First-principles data

Crystal & Symmetry & Method & Result \\
\hline
Ba4Ge2Bi5 & P2/m & r2SCAN+rVV10 & field gradient Vzz (Ge) -10.8 ×10²¹ V/m²; field gradient's asymmetry (Ge) 0.47; quadrupole coupling size (Ge) 51.0 MHz; highest NQR line (Ge) 8.34 MHz \\
orthorhombic LiNdGe$_{2}$ & Pnma, orthorhombic & r2SCAN & field gradient Vzz (Li) -0.03 ×10²¹ V/m² \\
tetragonal CuAlGeSe$_{4}$ & I$\bar{4}$, tetragonal & r2SCAN & field gradient Vzz (Cu) 1.59 ×10²¹ V/m²; field gradient's asymmetry (Cu) 0.00; quadrupole coupling size (Cu) 8.45 MHz; highest NQR line (Cu) 4.23 MHz; field gradient Vzz (Al) 0.125 ×10²¹ V/m²; field gradient's asymmetry (Al) 0.00 \\
tetragonal SrCoRuP$_{2}$ & I$\bar{4}$m2, tetragonal & r2SCAN & field gradient Vzz (Sr) -3.48 ×10²¹ V/m²; field gradient's asymmetry (Sr) 0.00; quadrupole coupling size (Sr) 25.7 MHz; highest NQR line (Sr) 4.28 MHz; field gradient Vzz (Co) -1.46 ×10²¹ V/m²; field gradient's asymmetry (Co) 0.00 \\
tetragonal W$_{2}$FeRh$_{9}$ & P4/mmm, tetragonal & r2SCAN & field gradient Vzz (Fe) 0.95 ×10²¹ V/m²; field gradient's asymmetry (Fe) 0.52 \\
trigonal BiGeSbO$_{6}$ & P312, trigonal & r2SCAN & field gradient Vzz (Bi) -10.3 ×10²¹ V/m²; field gradient's asymmetry (Bi) 0.00; quadrupole coupling size (Bi) 106 MHz; highest NQR line (Bi) 17.6 MHz; field gradient Vzz (Ge) 1.46 ×10²¹ V/m²; field gradient's asymmetry (Ge) 0.00 \\
orthorhombic LaPaS$_{3}$ & Pnma, orthorhombic & r2SCAN & field gradient Vzz (La) -9.25 ×10²¹ V/m²; field gradient's asymmetry (La) 0.50; quadrupole coupling size (La) 46.1 MHz; highest NQR line (La) 9.61 MHz \\
orthorhombic In$_{3}$Ga & Pmmn, orthorhombic & r2SCAN & field gradient Vzz (Ga) 3.29 ×10²¹ V/m²; field gradient's asymmetry (Ga) 0.38; quadrupole coupling size (Ga) 13.6 MHz; highest NQR line (Ga) 6.96 MHz \\
tetragonal CaAgP & P4/nmm, tetragonal & r2SCAN & field gradient Vzz (Ca) 0.97 ×10²¹ V/m²; field gradient's asymmetry (Ca) 0.00; quadrupole coupling size (Ca) 0.958 MHz; highest NQR line (Ca) 0.205 MHz; field gradient Vzz (Ag) -1.33 ×10²¹ V/m²; field gradient's asymmetry (Ag) 0.00 \\
tetragonal Y$_{2}$ScMg & P4/mmm, tetragonal & r2SCAN & field gradient Vzz (Mg) -0.43 ×10²¹ V/m²; field gradient's asymmetry (Mg) 0.00; quadrupole coupling size (Mg) 2.07 MHz; highest NQR line (Mg) 0.622 MHz \\
monoclinic cesium ditungstate (Cs$_{2}$W$_{2}$O$_{7}$) & P2$_{1}$/c, monoclinic & r2SCAN & field gradient Vzz (Cs) 4.65 ×10²¹ V/m²; field gradient's asymmetry (Cs) 0.75; quadrupole coupling size (Cs) 0.386 MHz; highest NQR line (Cs) 0.078 MHz; field gradient Vzz (W) 25.5 ×10²¹ V/m²; field gradient's asymmetry (W) 0.35 \\
triclinic TlAg$_{2}$MnCl$_{6}$ & P1, triclinic & r2SCAN+U+rVV10 & field gradient Vzz (Tl) 7.98 ×10²¹ V/m²; field gradient's asymmetry (Tl) 0.26; field gradient Vzz (Mn) -0.46 ×10²¹ V/m²; field gradient's asymmetry (Mn) 0.65; quadrupole coupling size (Mn) 3.64 MHz; highest NQR line (Mn) 1.02 MHz \\
double perovskite Y$_{2}$CoRuO$_{6}$ & - & r2SCAN+U & field gradient Vzz (Y) -7.42 ×10²¹ V/m²; field gradient's asymmetry (Y) 0.23; field gradient Vzz (Co) 10.2 ×10²¹ V/m²; field gradient's asymmetry (Co) 0.49; quadrupole coupling size (Co) 103 MHz; highest NQR line (Co) 21.6 MHz \\
Na3Cu(AsO4)(CO3) & P21/m & r2SCAN+U & field gradient Vzz (Cu) -18.8 ×10²¹ V/m²; field gradient's asymmetry (Cu) 0.45; quadrupole coupling size (Cu) 100 MHz; highest NQR line (Cu) 51.6 MHz; field gradient Vzz (C) 3.02 ×10²¹ V/m²; field gradient's asymmetry (C) 0.20 \\
tetragonal Ca$_{2}$ZnIn & P4/mmm, tetragonal & r2SCAN & field gradient Vzz (Ca) -0.12 ×10²¹ V/m²; field gradient's asymmetry (Ca) 0.00; quadrupole coupling size (Ca) 0.123 MHz; highest NQR line (Ca) 0.026 MHz; field gradient Vzz (Zn) 2.00 ×10²¹ V/m²; field gradient's asymmetry (Zn) 0.00 \\
orthorhombic CsMnPuS$_{3}$ & Cmcm, orthorhombic & r2SCAN+rVV10 & field gradient Vzz (Cs) 5.69 ×10²¹ V/m²; field gradient's asymmetry (Cs) 0.33; quadrupole coupling size (Cs) 0.472 MHz; highest NQR line (Cs) 0.100 MHz; field gradient Vzz (Mn) -4.46 ×10²¹ V/m²; field gradient's asymmetry (Mn) 0.48 \\